DFT results

LiTaCoAl (F-43m, cubic); DFT (LDA); birefringence n∥ − n⊥ relative to the optic axis: 0.000
B3 aluminium phosphide; SOGGA11; birefringence n∥ − n⊥ relative to the optic axis: 0.000
Ba2MgSeO6 (Fm-3m, cubic); DFT (LDA); birefringence n∥ − n⊥ relative to the optic axis: 0.000
Nb4Co4Si3Ge (P-43m); DFT-PBEsol; birefringence n∥ − n⊥ relative to the optic axis: 0.000
ordered ZrAuAl0.75Ga0.25 (P-43m, cubic); r²SCAN+D3(BJ)-ATM; birefringence n∥ − n⊥ relative to the optic axis: 0.000
ordered TaPtAl0.75In0.25 (P-43m, cubic); DFT-PBEsol; birefringence n∥ − n⊥ relative to the optic axis: 0.000
NaLiTeF6 (P312, trigonal); DFT-PBEsol (remark: doubtful); birefringence n∥ − n⊥ relative to the optic axis: -0.033